[MACE-MPA-0 (machine-learned potential)] orthorhombic SrSc2ZrO6 (Pmc21, #26): lowest Γ-point phonon frequency excluding acoustic modes (imaginary reported as negative) = 99.97 cm-1
[DFT (PBE)] MgZn2Te3 (P3m1): cell volume per atom = 31.0 Å3/atom